Computed values

hexagonal LuPPt (No. 187), r2SCAN structure | LAK (remark: the lattice has imaginary phonons at 295 K in one or more functionals) | ρλ along the a axis at constant λ 18.4 ×10⁻¹⁶ Ω m² | ρ₀λ product along c (constant mean free path approximation) 14.6 ×10⁻¹⁶ Ω m² | ρλ (constant λ, from direction-averaged σ) 16.9 ×10⁻¹⁶ Ω m²
baddeleyite (O2Zr), interstitial H atom complexed with an interstitial H atom (H(i)–H(i)), charge +1, spin 1/2, about C1 symmetry, nucleus: Zr with 7 O at 2.04 to 2.32 Å, 4.0 Å from the atom with the most spin | r2SCAN on HSE06 geometries (remark: hardly checked against measurements for such a metal; this charge is never the stable one; the orbital term is left out, and may be large; the isotropic part lacks core polarization; in a test radical the isotropic part was over 25% off the all-electron value) | axial hyperfine parameter b of ⁹¹Zr (defined by A∥ = a + 2b) 0.94 MHz
Si(100)-(2×1), with one H on each dimer atom, etch step (*Si)2(*SiH)SiH + HCl(g) → (*Si)2SiHCl + *SiH2 (HCl breaking the Si-Si dimer bond; doped with As; As in place of a subsurface Si, two bonds from the site), 1.18 nm² cell | rev-vdW-DF2//r2SCAN+rVV10 (remark: r2SCAN+rVV10 missed its lab check on barriers; a state is metallic, and so sensitive to the k-mesh; for very heavy doping, and the dopant's effect is uncertain by about 0.1 eV) | ΔE‡ relative to the adsorbed reactants 1.10 eV | ΔETS vs. isolated reactants 0.95 eV | reverse activation barrier 1.74 eV | overall forward barrier (maximum energy rise between any two states in reaction order) 1.10 eV
elementary step CHNH* + * → CNH* + H* on Mo(111) | harmonic transition-state theory on RPBE//rev-vdW-DF2 | log10(k1/s⁻¹), forward step, T = 200 °C 10.6 | log10(k1/s⁻¹), forward step, T = 300 °C 11.0 | log10(k1/s⁻¹), forward step, T = 400 °C 11.3 | log10 kb (s⁻¹ per site, unit coverages) at 300 °C 6.2
V–Se pair (neutral atoms, isolated), lowest electronic state found | scalar-relativistic r2SCAN | HOMO energy at 2 Å -4.39 eV
gas-phase reaction SiMe3(NMe2) + HF → SiMe2F(NMe2) + CH4 | PBE0-D3(BJ) | absolute value of the TS imaginary frequency 816 cm-1 | dTS(F-H), breaking bond 1.232 angstrom | dTS(Si-C), breaking bond 2.198 angstrom | TS C-H bond distance (bond being made) 1.291 angstrom | TS Si-F bond distance (bond being made) 2.106 angstrom
monoclinic HfO4Zr (No. 7), Mg at the Hf position (Mg(Hf)), net spin 1 μB at charge -1 and 0 μB at charge -2 | DD-r2SCAN (remark: one charge is never the lowest (negative U); such barriers missed their lab check, and real ones can be far lower) | classical electron capture barrier at charge -1 from the configuration coordinate diagram 2.20 eV
polar orthorhombic (Pca21) HfO2 with Al on 6.25% of the cation sites and compensating vacancies on 1.56% of the O sites, (001) film at 0% biaxial strain, one quasi-random Hf30Al2O63 cell, single domain, axis 1 the long one and 3 along the polarization as counted from fluorite | r2SCAN+rVV10 (remark: not checked against measurements) | elastic constant C44 75 GPa | elastic constant C55 63 GPa | elastic constant C66 107 GPa
amorphous 5:1:3 indium-gallium-zinc oxide, O atom (of a hydroxyl; neighbours In at 2.21 Å (which has 6 O), In at 2.33 Å (6 O), In at 2.44 Å (5 O); H at 1.005 Å; 1.01 Å from the defect) at interstitial H (charge +1; as a hydroxyl; nearest metals In at 2.5 Å, In at 2.6 Å, In at 2.7 Å, In at 2.7 Å and In at 3.0 Å) | r2SCAN with a full core hole (remark: such values missed their lab check; a learned potential made the glass) | chemical shift of the O K absorption edge onset vs. the same atom with the defect absent 1.45 eV | O K-edge XAS centroid shift vs. the same atom in the defect-free structure 1.27 eV
amorphous ternary oxide containing gallium and zinc in a mole ratio of 5 to 1, Ga atom (bonded to 4 O; 3.60 Å from the defect) at an O vacancy (charge +2; the missing O was bonded to 2 Ga and 1 Zn; nearest metals Ga at 2.0 Å, Zn at 2.4 Å, Ga at 2.9 Å, Ga at 3.0 Å and Ga at 3.1 Å) | r2SCAN (remark: such values missed their lab check; a learned potential made the glass; includes a lasting rearrangement of the glass) | C_Q(⁷¹Ga) 16.3 MHz | electric field gradient asymmetry parameter 0.54
gas-phase reaction SiF3CH3 → CH3F + SiF2 | r2SCAN-D4//PBE0-D3(BJ) (remark: the same calculation in ωB97M-V missed its lab check on main-group barriers) | transition-state enthalpy relative to reactants at 298 K, one step 496.4 kJ/mol
bare Ru(0001) surface, reaction [C5H6O2]H* + Ta(NMe2)5 → [C5H6O2]Ta(NMe2)4* + HNMe2 (Ta(NMe2)5 = pentakis(dimethylamido)tantalum) at a full inhibitor layer of acetylacetone (enol) (bound by Hacac → C5H7O2* + ½ H2; 2.5 per nm²), less one molecule per cell,, 1.57 nm² cell, gas at 10 Pa | transition-state theory on optB88-vdW//r2SCAN+rVV10 (remark: not checked against measurements; with estimated vibrations) | log10 of net reaction events per site per second at 150 °C, disregarding competing reactions 2.3 | log10 of net reaction events per site per second at 250 °C, disregarding competing reactions 0.6 | log10 of net reaction events per site per second at 350 °C, disregarding competing reactions -0.6
the gas-phase dissociation CF3CHO → CF2CHO + F, parent molecule: trifluoroacetaldehyde | PBE0-D3(BJ)//ωB97X-D3(BJ) (remark: not checked against measurements) | BDE at 0 K 4.59 eV
glassy In2O3, O atom (neighbours In at 2.07 Å (which has 5 O), In at 2.08 Å (6 O), In at 2.09 Å (5 O)), defect-free, quenched sample 2, 1 eV broadening, energy scale calibrated to ZnO's measured peak | r2SCAN with a full core hole (remark: such values missed their lab check; a learned potential made the glass) | X-ray absorption onset E_onset at the O K edge (0.25 Mb criterion) 531.43 eV | normalized first moment of the O K-edge XAS spectrum over 528–548 eV 538.48 eV | O K-edge XANES peak energy (peak 1 of 2) 533.0 eV | O K-edge absorption peak energy (2nd of 2 peaks) 538.4 eV
2H-Se2W (No. 194), Ti at the W position (Ti(W)) | HSE06 (remark: this method missed its lab check on levels) | ZPL (h⁺ capture at q = -2) 0.81 eV | Franck–Condon shift for hole capture at charge -2 0.02 eV | peak emission energy Eem for hole capture at charge -2 (if radiative) 0.79 eV | emission bandwidth at 300 K for hole capture by a center of charge -2 0.07 eV
gas-phase ion-pair formation e⁻ + GaBr3(OMe2) → GaBr3⁻ + Me2O⁺ + e⁻ | r2SCAN-D4//ωB97X-D3(BJ) (remark: not checked against measurements) | thermochemical onset at 0 K 8.29 eV
O vacancy near the SiO2/Si0.5Ge0.5(001) interface, with Si0.5Ge0.5 strained to Si, 0.7 Å into the amorphous SiO2 from interface 2, at a site bonded to 2 Si | HSE06 (remark: one site in one model) | total spin moment in charge state +2 0.00 μB | nearest Si–Si spacing across the vacancy for q = +2 4.74 angstrom
an isolated pair of neutral Kr and Sr atoms, lowest electronic state found, spin-unrestricted | scalar-relativistic r2SCAN | ⟨S²⟩ at 0.7 Å 0.00 | ⟨S²⟩ at 0.8 Å 0.00 | ⟨S²⟩ at 0.9 Å 0.00 | ⟨S²⟩ at 1 Å 2.00 | ⟨S²⟩ at 1.1 Å 2.00 | ⟨S²⟩ at 1.2 Å 6.00
fluorine incorporated in place of oxygen in a low-density amorphous InGaZnO4 network (mass density 5.53 g/cm³), at an O site originally bonded to Ga at 1.90 Å, Zn at 2.02 Å, In at 2.11 Å, Zn at 2.12 Å | HSE06 (remark: a learned potential made the glass; not checked against measurements; one site in one model; the ion has left its site, so it's more like an interstitial near a neutral vacancy; includes a lasting rearrangement of the glass) | E_CBM - E(-/+) -0.38 eV
a single Rh adatom on Rh(111) with Cu in a quarter of its top layer | PBEsol (remark: the added element's arrangement is assumed) | adatom–Rh bond length (shortest) at the lowest-barrier diffusion transition state 2.36 angstrom | perpendicular height at the transition state for the most favourable hop, referenced to the clean surface's highest atom 1.73 angstrom | Bader charge at the transition state of the lowest-barrier hop -0.04 e | absolute Hirshfeld spin moment of the adatom at the saddle point of the easiest hop 0.11 μB
hydroxylated m-HfO2(-111) with terminal and bridging OH coverages of 2.3 and 2.3 nm⁻², surface O atom (bonded to H and Hf, and to Mo of the adsorbate; donating an H bond to O; 0.1 Å above the adsorbate-free surface's top heavy atom) beside intact adsorbed MoF6, coverage 0.76 per nm² | r2SCAN ΔSCF on r2SCAN+rVV10 geometries (remark: its lab check passed, but had no case like this; partly dissociated, with a bond stretched by over 18%) | EB(O 1s) (adsorbate-free surface E_vac = 0, calibrated to one experimental line) 537.10 eV | EB(O 1s) − EB(substrate O 1s) 1.90 eV | O 1s BE shift from the substrate line (initial-state part only) 1.41 eV | final-state (screening) contribution to the O 1s binding energy shift from the substrate line 0.49 eV
amorphous Ga-Zn oxide (Ga:Zn = 1:2), Ga atom (bonded to 4 O; 3.61 Å from the defect) at interstitial H (charge -1; as a hydroxyl; nearest metals Zn at 2.5 Å, Zn at 2.7 Å, Zn at 2.8 Å, Ga at 2.9 Å and Ga at 3.0 Å) | HSE06 on r2SCAN geometries (remark: such values missed their lab check; a learned potential made the glass; it may ionize in a larger cell; metals trap two of the electrons, and in HSE06 such forms are almost never as stable as charge +1) | C_Q(⁷¹Ga) 32.2 MHz
single Au atom on freestanding pristine monolayer MoTe2 in the 1H phase, where it lands, in a periodic sheet of 63 atoms | r2SCAN+rVV10 | ε_HOMO relative to E_vac on the atom's side -4.78 eV | LUMO energy relative to the vacuum level on the atom's side -4.37 eV
metal-ferroelectric-metal stack of (001)-oriented P4mm BaTiO3 and Pt(001) electrodes at zero bias, 25 cation planes thick, ending in TiO2, fcc Pt strained to fit the film, abrupt single-domain model, planes counted from the interface that the polarization points away from | r2SCAN+rVV10 (remark: not checked against measurements) | layer-averaged cation Bader charge (cation layer 13) 2.29 e | layer-averaged cation Bader charge (cation layer 14) 1.56 e | layer-averaged cation Bader charge (cation layer 15) 2.29 e | layer-averaged cation Bader charge (cation layer 16) 1.56 e | layer-averaged cation Bader charge (cation layer 17) 2.29 e | layer-averaged cation Bader charge (cation layer 18) 1.56 e